Computed values

crystal	symmetry	theory	result
K3PuZr2Te6	C2/m	r²SCAN+rVV10	formation enthalpy -1.26 eV/atom
orthorhombic Mn5Ru6Ge	Cmmm, No. 65	r2SCAN meta-GGA	magnetization M 1.28 Bohr magnetons per atom
trigonal BiGaWO6	P-31c, No. 163	r2SCAN meta-GGA	average electron effective mass 0.68 mₑ
monoclinic Hf2Ni2P3	C2/m, No. 12	r2SCAN meta-GGA	optical dielectric constant (real part, 633 nm) 2.6; imaginary part of the dielectric function at 633 nm 16
orthorhombic ordered Cd0.75Zn0.25O	Cmmm, No. 65	r2SCAN meta-GGA	DOS effective mass m_d* of the conduction band 0.17 mₑ; effective density of states for electrons at room temperature 1.8e+18 cm^-3; energy separation to the next conduction band 4.37 eV; effective hole mass 0.87 mₑ; density of states effective mass of holes 2.0 mₑ; VB effective density of states at room temperature 6.8e+19 cm^-3
orthorhombic BaAuF	Cmcm, No. 63	HSE06 hybrid DFT	theoretical band gap 0.00 eV
orthorhombic Sr4Au3Ge	Pmm2, No. 25	r2SCAN meta-GGA	formation enthalpy -0.74 eV/atom
monoclinic La3Fe4CmO12	Pm, No. 6	r²SCAN+U shifted to the HSE06 gap	real part of the refractive index for E ∥ b at 589 nm 2.32; refractive index at 589 nm at 12° to the c axis 2.34; refractive index at 589 nm for light polarized at 12° to a 2.35
rhombohedral Mg3HfRh4	R-3m, No. 166	r2SCAN meta-GGA	C_abs/V of a small sphere in water (400–700 nm) 20 μm²/μm³; C_abs/V of a small sphere in water (700–1350 nm) 6.0 μm²/μm³
rhombohedral MnCo2NiGa4	R-3m, No. 166	r2SCAN meta-GGA	T_MF 845 K; paramagnetic Curie temperature θ_p 622 K
triclinic CuZnP2O7	P-1, No. 2	r2SCAN meta-GGA	hole effective mass at 4 degrees from the crystallographic c direction 4.1 mₑ; effective mass of holes at an angle of 8° to [110] 10 mₑ; effective mass of holes at an angle of 11° to [1−10] 26 mₑ
hexagonal Zr4InBiN2	P-6m2, No. 187	r2SCAN meta-GGA	spectral extent of optical hyperbolicity 0.00 eV; average interband ε₂ between 800 and 2500 nm 34
orthorhombic Ca2Pd2Al	Immm, No. 71	r2SCAN meta-GGA	g(E_F) 0.41 per eV per atom
monoclinic ordered CdBr0.5Cl1.5	Pm, No. 6	r²SCAN+rVV10 shifted to the HSE06 gap	long-wavelength index of refraction 1.88; clamped-ion dielectric permittivity ε(∞) 3.55; optical constant n at 589 nm 1.92; double refraction at long wavelengths 0.037; optical anisotropy Δn (589 nm) 0.040; Abbe's number 33
tetragonal Y3Ru2Hg	P4/mmm, No. 123	r2SCAN meta-GGA	optical dielectric constant (real part, 633 nm) -0.74; imaginary part of the dielectric function at 633 nm 15
Ba2Cu6As5	I4/mmm	r2SCAN meta-GGA	reflectance at 450 nm 25 %; reflectance at 550 nm 28 %; reflectance at 633 nm 40 %; reflectance at 650 nm 42 %